First-principles data

Formula; System; Functional; Remark; Thermodynamic energy threshold E_thr at 0 K [eV]
gas-phase dissociative electron attachment e⁻ + Me2NNH2 → CH3N(CH2)NH2⁻ (as loosely held pieces) + H; parent molecule: 1,1-dimethylhydrazine; PBE0-D3(BJ)//ωB97X-D3(BJ); not checked against measurements; 2.88
PCl2⁺ + Br + 2e⁻ channel in electron ionization of gaseous PCl2Br; -; r2SCAN-D4//ωB97X-D3(BJ); not checked against measurements; 11.31
gas-phase ion-pair formation e⁻ + ZnCl2(py) → ZnCl2⁻ + pyridine⁺ + e⁻; py: pyridine; B2GP-PLYP-D3(BJ)//ωB97X-D3(BJ); not checked against measurements; 9.20
CrO(OH)⁺ + O + 2e⁻ channel in electron ionization of gaseous CrO2(OH); -; r2SCAN-D4//ωB97X-D3(BJ); "not checked against measurements; the double hybrid and the other functionals disagree"; 13.98
electron-induced cleavage of a free Y(OH)3 molecule into neutral Y(OH)2, the OH⁺ fragment ion and 2 outgoing electrons; -; ωB97M-V//ωB97X-D3(BJ); not checked against measurements; 18.33
gas-phase ion-pair formation e⁻ + Hdmpd → CH3CCHC(CH2)CH3⁺ (rearranged) + CH3⁻ + e⁻; parent molecule: 2,4-dimethyl-1,3-pentadiene; B2GP-PLYP-D3(BJ)//ωB97X-D3(BJ); not checked against measurements; 9.97
the gas-phase dissociative ionization e⁻ + SiH(NHMe) → SiH + NHMe⁺ (rearranged) + 2 e⁻; -; PBE0-D3(BJ)//ωB97X-D3(BJ); not checked against measurements; 10.28
gas-phase dissociative ionization e⁻ + Rh(hfac)(C2H4) → Rh(C2H4) + hfac⁺ (rearranged) + 2 e⁻; hfac: hexafluoroacetylacetonato; PBE0-D3(BJ)//ωB97X-D3(BJ); not checked against measurements; 13.75
the gas-phase dissociative ionization e⁻ + PH2(NEt2) → PH2⁺ + NEt2 + 2 e⁻; -; B2GP-PLYP-D3(BJ)//ωB97X-D3(BJ); not checked against measurements; 12.50
electron-induced loss of a singly charged chlorine cation from gas-phase SiF2ClI leaving neutral SiF2I and 2 free electrons; -; B2GP-PLYP-D3(BJ)//ωB97X-D3(BJ); not checked against measurements; 17.58
gas-phase dissociative ionization e⁻ + BH3(PMe3) → BH2(PMe3)⁺ + H + 2 e⁻; -; ωB97M-V//ωB97X-D3(BJ); not checked against measurements; 9.74
electron-impact fragmentation of GeH2(PH3) gas into the anion GeH2⁻ and the cation PH3⁺; -; PBE0-D3(BJ)//ωB97X-D3(BJ); not checked against measurements; 9.55
Cl⁻ + ZrCl2(NC4H8)⁺ ion-pair channel of gas-phase ZrCl3(NC4H8) under electron impact; ligand: pyrrolidino; ωB97M-V//ωB97X-D3(BJ); not checked against measurements; 8.12
gas-phase dissociative ionization e⁻ + Al(NEt2)3 → Al(NEt2)2 + NEt2⁺ (rearranged) + 2 e⁻; -; ωB97M-V//ωB97X-D3(BJ); not checked against measurements; 9.18
the gas-phase dissociative ionization e⁻ + PbH → Pb⁺ + H + 2 e⁻; -; CCSD(T)//ωB97X-D3(BJ); not checked against measurements; 8.92
the gas-phase dissociative electron attachment e⁻ + Hf(NMe2)(OH)2 → Hf(OH)2 + NMe2⁻; -; CCSD(T)//ωB97X-D3(BJ); not checked against measurements; 3.19
the gas-phase dissociative ionization e⁻ + BH3(NCMe) → BH3⁺ + MeCN + 2 e⁻; NCMe: acetonitrile; PBE0-D3(BJ)//ωB97X-D3(BJ); not checked against measurements; 12.80
fragmentation of an isolated ScCl3(NH3) molecule into ScCl3⁻ and NH3 upon electron attachment; -; CCSD(T)//ωB97X-D3(BJ); not checked against measurements; -0.10
gas-phase dissociative ionization e⁻ + InCl(NMe2) → In(NMe2) + Cl⁺ + 2 e⁻; -; B2GP-PLYP-D3(BJ)//ωB97X-D3(BJ); not checked against measurements; 15.25
gas-phase ion-pair formation e⁻ + SbH2Et → SbHEt⁺ + H⁻ + e⁻; -; CCSD(T)//ωB97X-D3(BJ); not checked against measurements; 9.82
electron-induced cleavage of a free ZrCl(OH) molecule into neutral ZrCl, the OH⁺ fragment ion and 2 outgoing electrons; -; r2SCAN-D4//ωB97X-D3(BJ); "not checked against measurements; a ground state's spin is unsure"; 18.50
electron-induced loss of a singly charged bromine cation from gas-phase InHBr leaving neutral InH and 2 free electrons; -; ωB97M-V//ωB97X-D3(BJ); not checked against measurements; 13.85
the gas-phase dissociative electron attachment e⁻ + SiMe2(SH) → SiMe2⁻ + SH; -; PBE0-D3(BJ)//ωB97X-D3(BJ); not checked against measurements; 2.51
gas-phase dissociative ionization e⁻ + GaH(OiPr) → Ga(OiPr) + H⁺ + 2 e⁻; -; CCSD(T)//ωB97X-D3(BJ); not checked against measurements; 14.61
the gas-phase dissociative ionization e⁻ + SbF2Br → SbFBr + F⁺ + 2 e⁻; -; PBE0-D3(BJ)//ωB97X-D3(BJ); not checked against measurements; 22.03
the gas-phase dissociative ionization e⁻ + Cu(NEtMe) → Cu⁺ + NEtMe + 2 e⁻; -; B2GP-PLYP-D3(BJ)//ωB97X-D3(BJ); not checked against measurements; 9.79
gas-phase dissociative electron attachment e⁻ + SiF2(NMe2) → SiF(NMe2) + F⁻; -; r2SCAN-D4//ωB97X-D3(BJ); not checked against measurements; 1.43
gas-phase dissociative electron attachment e⁻ + InMe2F → InMe2⁻ + F; -; ωB97M-V//ωB97X-D3(BJ); not checked against measurements; 4.00
CH3OCF2 + F⁻ channel of DEA to gaseous CF3OCH3; parent molecule: methyl trifluoromethyl ether; CCSD(T)//ωB97X-D3(BJ); not checked against measurements; 2.13
the gas-phase dissociative ionization e⁻ + AuMe(N2) → Au(N2)⁺ (rearranged) + CH3 + 2 e⁻; -; PBE0-D3(BJ)//ωB97X-D3(BJ); not checked against measurements; 11.32
electron-induced breakup of a free CO(OH)2 molecule into structurally rearranged HOCO2⁺, a neutral hydrogen atom and 2 outgoing electrons; parent molecule: carbonic acid; PBE0-D3(BJ)//ωB97X-D3(BJ); a structure keeps a stray imaginary mode; 16.05
the gas-phase dissociative ionization e⁻ + HNSi → SiN + H⁺ + 2 e⁻; parent molecule: iminosilylene; B2GP-PLYP-D3(BJ)//ωB97X-D3(BJ); not checked against measurements; 19.11